At the DFT-PBEsol level, the (10-10) surface of MgAu2Ga (P63/mmc) (7.6 Å film) shows a workfunction of 4.4 eV.

According to vdW-DF2, rhombohedral Ti2Ni2Zn3 (R-3m, no. 166) has a N(E) within ~0.2 eV of E_F of 0.464 states/eV per atom.

According to SevenNet-l3i5 (machine-learned potential), triclinic Na4In4As3P (P1, no. 1) has a Hill shear modulus of 9.82 GPa, an E_VRH of 25.85 GPa, a highest zone-center phonon frequency of the computed cell of 226.4 cm^-1, a mixing energy relative to NaInP and NaInAs in the C2/m structure of -2.021 meV per atom, a Poisson's ratio ν_H in the Hill approximation of 0.316 and a longitudinal sound speed in the polycrystalline material of 3.008 km s⁻¹.

At the HISS level, a slab cut parallel to the (100) plane of AgBS2 (roughly 13 angstroms thick, using the ordered phase's crystallographic axes) shows a computed band-gap energy of 2.8 eV.

At the DFT-PBEsol level, a neutral P vacancy in LaZnPS (R-3m) (32-atom cell, from the pure elements) shows a formation energy of 2.5 eV.

At the DFT-r2SCAN level, the (100) face of tetragonal CoCu3Al5 (I-4m2, no. 119) (slab thickness = 6.0 Å) shows a net magnetization of 0.1 μB/atom.

According to DFT-r2SCAN, monoclinic ScIn3Al3N7 (Cm, no. 8) has a mean In–neighbor distance (4 nearest neighbors) of 2.151 Å.

According to HISS, Rh substituting for Mo in 3R-MoS2 (R3m) (7.69% Rh) has a computed largest eigenvalue gap in the neighborhood of the Fermi level of 1.141 eV, a computed energy separation between the highest filled and lowest empty states of 1.141 eV, a net μ_spin per cell of 3 μ_B and a highest spin magnetic moment among all atomic sites of 0.456 μ_B.

At the DFT-PBEsol level, the (100) face of tetragonal ZrMn2P2 (I4/mmm, no. 139) (slab thickness = 5.7 Å) shows an average nearest-neighbour interatomic distance of 2.317 Å, a film thickness t from the outermost nuclear positions of 3.978 Å and a shortest interatomic distance of 2.190 Å.

According to mBEEF, silver-site cadmium in orthorhombic Fe2AgS3 (Cmce, no. 64) (1/4 substitution) has a N(E) within ~0.4 eV of E_F of 0.600 states/eV per atom.

At the DFT-PBEsol level, Si substituting for C (next to 6 Nb) in Nb3WAl2C2 (P3m1) (1 in 8) shows a substitution energy of 3.5 eV.

According to PBEsol+D3, the (010) face of monoclinic CuHg2InSe4 (Cm, no. 8) (slab thickness = 8.4 Å) (remark: doubtful: it includes the strain energy of another functional's geometry) has a surface energy per unit area of 0.5 J/m2.

At the DFT-r2SCAN level, monoclinic SnGe2Si3N8 (Cc, no. 9) shows a crystallographic density D_x of 4.549 g/cm³, an average nearest-neighbour interatomic distance of 1.766 Å, a lattice parameter a of 8.103 Å, a lattice constant b of 14.11 Å, a lattice parameter c of 5.880 Å and a conventional unit-cell parameter β of 91.69 deg.

At the DFT-PBEsol level, a neutral H interstitial in AcMoGeO6 (P312) (27-atom cell) shows a largest displacement magnitude among host-lattice atoms of 0.416 Å.

According to DFT-r2SCAN, triclinic AgZn3GaS5 (P1, no. 1) has a lattice parameter a of 6.337 Å, a lattice constant b of 6.670 Å and a lattice parameter c of 10.19 Å.

According to DFT-PBEsol, a neutral Si-on-Ge antisite (4-fold site) in GeSiC3 (Cm) (30-atom cell, from the pure elements) has a formation energy of -0.9 eV.